Calculated properties

A single lead impurity atom in rocksalt hafnium nitride in Fm-3m was studied in r²SCAN, where its heat of solution of Pb on N's site equals 8.97 eV, its heat of solution of Pb on N's site at saturation equals 8.97 eV and its change of volume by one atom of Pb on N's site equals 25.6 Å³.